We ran TASK on near-interface Ti_In in an a-HfO$_2$/a-In$_2$O$_3$ stack (z = 3.0 Å into amorphous In$_2$O$_3$, with z = 0 at interface 1) (remark: one site in one model; a metastable level in HSE06; the glass itself may hold the carrier; involves a charge at which the stack's own anions bond to each other) and found that its E$_t$ − E$_v$ (+3/+2), a-In$_2$O$_3$ is 0.84 eV.

We ran r2SCAN ΔSCF on r2SCAN+rVV10 geometries on a Cl atom (bonded to 3 F, and to N of the surface) of intact adsorbed ClF3 on (NH$_2$ + H)/Si(100)-(2×1) (one pair per dimer, all NH$_2$ on one side of the row) (θ = 0.85 nm⁻²) (remark: not checked against measurements; at best metastable, as a reacted form is lower; less sure, as electrons probably drifted into a level that the hole pulls down) and found that its Cl 2p3/2 BE shift from Cl with 3 bonded F neighbors in ClF$_3$ vapor is -5.84 eV and its core-hole screening part of the Cl 2p3/2 CLS relative to Cl coordinated to 3 F in an isolated ClF$_3$ molecule is -3.54 eV.

We ran HSE06 on Cl$_{O}$–Ta$_{Zr}$ in baddeleyite (zirconium(IV) oxide) (charge -1, spin 1/2, on the O site with 3 Zr at a mean 2.09 Å, about C1 symmetry, nucleus: Zr with 6 O at 2.03 to 2.26 Å and 1 Cl at 2.60 Å, 3.64 Å from the atom with the most spin) (remark: hardly checked against measurements for such a metal; this charge is never the stable one; the isotropic part is numerically unsure by about 3 MHz; the isotropic part lacks core polarization) and found that its ⁹¹Zr principal hyperfine coupling constant of smallest magnitude is -12.7 MHz, its ⁹¹Zr principal hyperfine coupling constant of intermediate magnitude is -13.3 MHz and its largest-magnitude principal value of the ⁹¹Zr hyperfine tensor is -15.8 MHz.

When CuAl$_2$ (copper dialuminide) [I4/mcm, no. 140] (C16 structure, uniaxial tension along [001], all other stress components relaxed) is calculated with r2SCAN, the ε$_{trans}$ along [100] at ε$_{axial}$ = +7.5% is -2.1 %.

When the surface reaction CH$_3$CH* + O* ⟶ CH$_3$C* + OH* on the Rh(100) slab is calculated with r2SCAN+rVV10//rev-vdW-DF2 (remark: not checked against measurements), the ΔE$_r$ (each adsorbed species calculated separately) is -0.83 eV.

When an ordered alloy formed by replacing 1 out of every 16 W atoms with Ga in W (wolfram) [Im$\bar{3}$m, no. 229] (neutral W$_{15}$Ga supercell, space group Pm-3m, uniaxial tension along [100], transverse stresses relaxed) is calculated with RPBE, the true tensile stress at 1% strain is 3.35 GPa, the true tensile stress at 2.5% strain is 7.90 GPa, the true tensile stress at 5% strain is 14.3 GPa, the true tensile stress at 7.5% strain is 18.7 GPa, the true tensile stress at 10% strain is 21.0 GPa and the true tensile stress at 12.5% strain is 21.9 GPa.

When the band of the umbrella of CH3 bonded to N (3 modes per cell) at the reacting site after the step SiMe2(NMe2)2 → SiMe2(NMe2)* + NMe2* on clean α-Al$_2$O$_3$(0001) surface (cell area 1.4 nm²) is calculated with r2SCAN+rVV10 (remark: such values missed their lab check in r2SCAN+rVV10; other bonds also changed, which the equation doesn't show; the product may have lower forms), the intensity-weighted band centre (harmonic) is 1427 cm⁻¹ and the harmonic vibrational frequency upon H-to-D isotopic substitution is 1071 cm⁻¹.

We ran r2SCAN on an In atom (bonded to 6 O; 3.61 Å from the defect) at an O vacancy (charge +2; the missing O was bonded to 1 In and 3 Zn; nearest metals Zn at 1.6 Å, Zn at 2.2 Å, Zn at 2.2 Å, In at 3.2 Å and In at 3.3 Å) in In-Zn-O in the amorphous phase (In:Zn at. ratio 1:2) (remark: such values missed their lab check, which had only other elements; a learned potential made the glass; includes a lasting rearrangement of the glass) and found that its C_Q (e²qQ/h) of ¹¹⁵In is -119 MHz and its quadrupolar asymmetry is 0.82.